First-principles data

Crystal, Case, Theory, Remark, Result
V_O defect in the interface region of a-La₂O₃ on a-SiO₂, "1.2 Å into the amorphous SiO2 from interface 1, total charge 0, reaction: Si-Si + H2 → Si-H + H-Si", HISS, one path at one site in one model; may include a change elsewhere in the stack; not checked against measurements, energy of the initial state relative to the neutral site alone and H2 in the gas 0.09 eV; energy of the transition state relative to the neutral site alone and H2 in the gas 2.40 eV; energy of the final state relative to the neutral site alone and H2 in the gas -0.56 eV
non-defective In-O bond near the Al₂O₃-on-In₀.₅Ga₀.₅As(001) interface (cation-terminated), "0.5 Å into the amorphous Al2O3 from interface 1, the upper cation-terminated (001) face of In0.5Ga0.5As against Al2O3, total charge 0, reaction: among the atoms of In-O + H2, a step that breaks As-In, As-In, Ga-O, In-O and H-H and forms In-O, In-O, Ga-H and O-H", r2SCAN+rVV10, one path at one site in one model; not checked against measurements, energy of the initial state relative to the neutral site alone and H2 in the gas 0.41 eV
"regular Si–O bond near the SiO₂/4H-SiC interface on the polar faces, model 3", "0.2 Å into the amorphous SiO2 from interface 1, the Si face, (0001), of 4H-SiC against SiO2, total charge 0, reaction: Si-O + H2 → Si-H + H-O", r2SCAN+rVV10, one path at one site in one model; not checked against measurements, energy of the initial state relative to the neutral site alone and H2 in the gas -0.06 eV; energy of the transition state relative to the neutral site alone and H2 in the gas 2.01 eV; energy of the final state relative to the neutral site alone and H2 in the gas 0.18 eV
intact Si-O bond near the Si₄O₅N₂/Si interface on the (001) face, "1.4 Å into the amorphous Si4O5N2 from interface 1, total charge 0, reaction: among the atoms of Si-O + H2, a step that breaks H-H and forms Si-H and O-H", r²SCAN, one path at one site in one model; not checked against measurements, energy of the initial state relative to the neutral site alone and H2 in the gas -0.03 eV
"near-interface Si-O bond (regular, non-defective) in SiO₂ on polar-face GaN", "1.4 Å into the amorphous SiO2 from interface 2, the N face, (000-1), of GaN against SiO2, total charge 0, reaction: Si-O + H2 → Si-H + H-O", HSE06, one path at one site in one model; the bonds that change differ from those named; may include a change elsewhere in the stack; not checked against measurements, energy of the initial state relative to the neutral site alone and H2 in the gas 0.05 eV; energy of the transition state relative to the neutral site alone and H2 in the gas 3.06 eV; energy of the final state relative to the neutral site alone and H2 in the gas 1.62 eV
regular Al-O bond near the interface of an amorphous Al₂O₃ film on SnO(001), "0.4 Å into the amorphous Al2O3 from interface 1, total charge 0, reaction: Al-O + H2 → Al-H + H-O", RPBE, one path at one site in one model; an end point may not be fully relaxed; may include a change elsewhere in the stack; not checked against measurements, energy of the initial state relative to the neutral site alone and H2 in the gas 1.66 eV
V_O near an interface of the Al-doped HfO₂/SiO₂/Si(001) stack, "0.8 Å into the amorphous SiO2 from interface 2, the first interface of SiO2 with HfO2, total charge 0, reaction: Si-Si + H2 → Si-H + H-Si", r2SCAN+rVV10, one path at one site in one model; may include a change elsewhere in the stack; not checked against measurements, energy of the initial state relative to the neutral site alone and H2 in the gas 0.03 eV; energy of the transition state relative to the neutral site alone and H2 in the gas 2.66 eV; energy of the final state relative to the neutral site alone and H2 in the gas -0.23 eV
an O vacancy near the interface of SiO2 on Si(110), "0.7 Å into the amorphous SiO2 from interface 1, total charge 0, reaction: Si-Si + H2 → Si-H + H-Si", HISS, one path at one site in one model; may include a change elsewhere in the stack; not checked against measurements, energy of the initial state relative to the neutral site alone and H2 in the gas 0.31 eV; energy of the transition state relative to the neutral site alone and H2 in the gas 1.88 eV; energy of the final state relative to the neutral site alone and H2 in the gas -0.87 eV